r2SCAN run on antipolar orthorhombic Pbca ZrO2 with a barium cation fraction of 3.12% and a compensating oxygen-vacancy concentration of 1.56% of O sites, +1% biaxial strain relative to the polar phase's (001) plane, lowest-energy orientation for this phase, one Zr31BaO63 SQS cell (remark: not checked against measurements) finished: shortest edge of the pseudocubic cell = 5.024 Å, middle edge of the pseudocubic cell = 5.125 Å, longest edge of the pseudocubic cell = 5.361 Å